At the harmonic transition-state theory on optB88-vdW//rev-vdW-DF2 level, the reaction Ru(acac)2(CO)2* → Ru(acac)2(CO)* + CO* on Al-terminated RuAl(100) precovered with 1.9 acac per nm² (1.61 nm² cell, acac: acetylacetonate) (remark: the same calculation in rev-vdW-DF2 missed its lab check on clean surfaces' barriers; an adsorbed state may be short-lived; may be too fast, as any rise to the separated fragments isn't counted) shows a lg(k_fwd/s⁻¹) at 200 °C of -0.4, a lg(k_fwd/s⁻¹) at 300 °C of 1.8 and a lg(k_fwd/s⁻¹) at 400 °C of 3.5.
According to harmonic transition-state theory on rev-vdW-DF2, the reaction Hf(MeCp)2(NH3)* → Hf(MeCp)2(NH2)* + H* on Hf/N-terminated HfN(100) (remark: this method missed its lab check on barriers) has a lg(k_fwd/s⁻¹) at 200 °C of 9.8, a lg(k_fwd/s⁻¹) at 300 °C of 10.4, a lg(k_fwd/s⁻¹) at 400 °C of 10.9 and a log₁₀(k_−1/s⁻¹), reverse step, per site with θ = 1 for each reacting adsorbate, T = 300 °C of -7.5.
According to harmonic transition-state theory on RPBE//rev-vdW-DF2, the surface step Ti(CH3)Cl3* + SiI3* → Ti(CH3)Cl2* + SiClI3* at the Si-terminated (021) surface of C49-phase TiSi2 (axes a < c < b) (remark: an adsorbed state has a lower form, perhaps behind a barrier; the surface itself rearranges; an adsorbate has partly split; DFT didn't follow the whole path) has a log10 of the forward rate constant in s⁻¹ at 200 °C, per site at unit coverages of 5.9, a log10 of the forward rate constant in s⁻¹ at 300 °C, per site at unit coverages of 7.0 and a log10 of the forward rate constant in s⁻¹ at 400 °C, per site at unit coverages of 7.8.
According to harmonic transition-state theory on optB88-vdW//rev-vdW-DF2, the reaction WCp2* + O* → W(Cp)* + cyclo[CH(O)CHCHCHCH]* on W(110) (remark: the same calculation in rev-vdW-DF2 missed its lab check on barriers; an adsorbate's ring lies on the surface, and has nearly left its metal; the saddle is only one stage's, and another may be higher; DFT didn't follow the whole path) has a log10 of the forward rate constant in s⁻¹ at 200 °C, per site at unit coverages of -11.4, a log10 of the forward rate constant in s⁻¹ at 300 °C, per site at unit coverages of -7.2 and a log10 of the forward rate constant in s⁻¹ at 400 °C, per site at unit coverages of -4.3.
At the harmonic transition-state theory on optB88-vdW//rev-vdW-DF2 level, Rh(acac)3 → Rh(CH3C(O)CHC(CH2)O)(acac)2 + H (reactant and products adsorbed on Rh(100)) (acac: acetylacetonate) (remark: the same calculation in rev-vdW-DF2 missed its lab check on barriers) shows a lg(k_fwd/s⁻¹) at 200 °C of 9.2, a lg(k_fwd/s⁻¹) at 300 °C of 9.8, a lg(k_fwd/s⁻¹) at 400 °C of 10.3, a log₁₀(k_−1/s⁻¹), reverse step, per site with θ = 1 for each reacting adsorbate, T = 300 °C of -6.2 and a reactive sticking coefficient at 300 °C (log10) of 0.0.
At the harmonic transition-state theory on optB88-vdW//rev-vdW-DF2 level, CH3CH2I* → CH3CHI* + H* on Mo(110) precovered with 10.7 F/nm² (1.12 nm² cell) (remark: the same calculation in rev-vdW-DF2 missed its lab check on clean surfaces' barriers; the layer has a lower arrangement that the search missed; the layer rearranges into a higher form than its reference, and a lower one may exist) shows a lg(k_fwd/s⁻¹) at 200 °C of -0.3, a lg(k_fwd/s⁻¹) at 300 °C of 1.9 and a lg(k_fwd/s⁻¹) at 400 °C of 3.4.
At the harmonic transition-state theory on RPBE//rev-vdW-DF2 level, the reaction Ru(dmpd)2* → Ru(dmpd)* + dmpd* on Ru(0001) precovered with 7.5 NH per nm² (1.59 nm² cell, dmpd: 2,4-dimethylpentadienyl) (remark: the layer has a lower arrangement that the search missed; the saddle has no imaginary mode on a rigid slab; the saddle is mainly another motion than the bond's breaking; may be too fast, as any rise to the separated fragments isn't counted; the reactant is unbound in this method, so this means little) shows a lg(k_fwd/s⁻¹) at 200 °C of -20.2, a lg(k_fwd/s⁻¹) at 300 °C of -14.6 and a lg(k_fwd/s⁻¹) at 400 °C of -10.7.
According to harmonic transition-state theory on r²SCAN+rVV10//rev-vdW-DF2, the reaction H2* → 2 H* on Ir(111) precovered with 2.9 PF3 per nm² (1.03 nm² cell) (remark: the same calculation in rev-vdW-DF2 missed its lab check on clean surfaces' barriers; a stray imaginary mode, so a lower structure may lie near; the saddle is mainly another motion than the bond's breaking) has a lg(k_fwd/s⁻¹) at 200 °C of 11.6, a lg(k_fwd/s⁻¹) at 300 °C of 11.7, a lg(k_fwd/s⁻¹) at 400 °C of 11.7, a log₁₀(k_−1/s⁻¹), reverse step, per site with θ = 1 for each reacting adsorbate, T = 300 °C of 5.0 and a decadic logarithm of the reactive sticking coefficient at 300 °C in the absence of blocking by the layer of -0.2.
According to harmonic transition-state theory on optB88-vdW//rev-vdW-DF2, the reaction Si2H6* → SiH3SiH2* + H* on Si-terminated PtSi(011) (axes b < a < c) precovered with 6.3 Cl per nm² (1.58 nm² cell) (remark: the same calculation in rev-vdW-DF2 missed its lab check on clean surfaces' barriers) has a lg(k_fwd/s⁻¹) at 200 °C of 5.0, a lg(k_fwd/s⁻¹) at 300 °C of 6.0, a lg(k_fwd/s⁻¹) at 400 °C of 6.7 and a decadic logarithm of the reactive sticking coefficient at 300 °C in the absence of blocking by the layer of -6.2.
According to harmonic transition-state theory on optB88-vdW//rev-vdW-DF2, the reaction B2* → 2 B* on Co/Si-terminated CoSi(100) (remark: the same calculation in rev-vdW-DF2 missed its lab check on barriers; the surface itself rearranges; the saddle has no imaginary mode on a rigid slab) has a lg(k_fwd/s⁻¹) at 200 °C of -6.3, a lg(k_fwd/s⁻¹) at 300 °C of -2.9 and a lg(k_fwd/s⁻¹) at 400 °C of -0.4.
At the harmonic transition-state theory on r²SCAN+rVV10//rev-vdW-DF2 level, Ti(cyclo[CCHCHCHCHCH])* dissociation on Si/Ti-terminated Ti5Si3(0001) (yielding Ti* + cyclo[CCHCHCHCHCH]*) (remark: the same calculation in rev-vdW-DF2 missed its lab check on barriers; run without spin, with rev-vdW-DF2's change with spin added; the program warned about an electronic state; no saddle, and the path may rise further) shows a lg(k_fwd/s⁻¹) at 200 °C of 2.1, a lg(k_fwd/s⁻¹) at 300 °C of 4.1, a lg(k_fwd/s⁻¹) at 400 °C of 5.5 and a log₁₀(k_−1/s⁻¹), reverse step, per site with θ = 1 for each reacting adsorbate, T = 300 °C of 7.7.
At the harmonic transition-state theory on r²SCAN+rVV10//rev-vdW-DF2 level, the reaction Ni(CH3NC(CH3)NCH2)* → Ni* + CH3NC(CH3)NCH2* on Ni/Si-terminated NiSi(010) (axes b < a < c) (remark: the same calculation in rev-vdW-DF2 missed its lab check on barriers; the barrier may be far too high, as the top wasn't joined to the reactant; no saddle, as the path falls straight to the products) shows a lg(k_fwd/s⁻¹) at 200 °C of 7.5, a lg(k_fwd/s⁻¹) at 300 °C of 8.3, a lg(k_fwd/s⁻¹) at 400 °C of 8.8 and a log₁₀(k_−1/s⁻¹), reverse step, per site with θ = 1 for each reacting adsorbate, T = 300 °C of 7.8.
At the harmonic transition-state theory on optB88-vdW//rev-vdW-DF2 level, the reaction Al(iPr-amd)I2* → Al(iPr-amd)I* + I* on Al/Cu-terminated θ-CuAl2(101) (iPr-amd: N,N'-diisopropylacetamidinate) (remark: the same calculation in rev-vdW-DF2 missed its lab check on barriers) shows a lg(k_fwd/s⁻¹) at 200 °C of 11.9, a lg(k_fwd/s⁻¹) at 300 °C of 12.0, a lg(k_fwd/s⁻¹) at 400 °C of 12.1, a log₁₀(k_−1/s⁻¹), reverse step, per site with θ = 1 for each reacting adsorbate, T = 300 °C of 7.6 and a reactive sticking coefficient at 300 °C (log10) of 0.0.
At the harmonic transition-state theory on rev-vdW-DF2 level, Me-amd* + SiH* formation from SiHN(C(CH3)(NCH3))(CH3)* on a (0001)-oriented Co surface (Me-amd: N,N'-dimethylacetamidinate) (remark: this method missed its lab check on barriers) shows a lg(k_fwd/s⁻¹) at 200 °C of 10.9, a lg(k_fwd/s⁻¹) at 300 °C of 11.3, a lg(k_fwd/s⁻¹) at 400 °C of 11.6 and a log₁₀(k_−1/s⁻¹), reverse step, per site with θ = 1 for each reacting adsorbate, T = 300 °C of 10.1.
At the harmonic transition-state theory on optB88-vdW//rev-vdW-DF2 level, the reaction CH3NC(CH3)O* → CH3CNCH3* + O* on Cu(111) (remark: the same calculation in rev-vdW-DF2 missed its lab check on barriers) shows a lg(k_fwd/s⁻¹) at 200 °C of -6.5, a lg(k_fwd/s⁻¹) at 300 °C of -3.2, a lg(k_fwd/s⁻¹) at 400 °C of -0.9 and a log₁₀(k_−1/s⁻¹), reverse step, per site with θ = 1 for each reacting adsorbate, T = 300 °C of 7.6.
At the harmonic transition-state theory on optB88-vdW//rev-vdW-DF2 level, the reaction Mo(NH3)Cp2* → Mo(NH2)Cp2* + H* on Mo/N-terminated β-Mo2N(001) (remark: the same calculation in rev-vdW-DF2 missed its lab check on barriers; an adsorbate's ring lies on the surface, and has nearly left its metal) shows a lg(k_fwd/s⁻¹) at 200 °C of 5.2, a lg(k_fwd/s⁻¹) at 300 °C of 6.4, a lg(k_fwd/s⁻¹) at 400 °C of 7.2 and a log₁₀(k_−1/s⁻¹), reverse step, per site with θ = 1 for each reacting adsorbate, T = 300 °C of -0.1.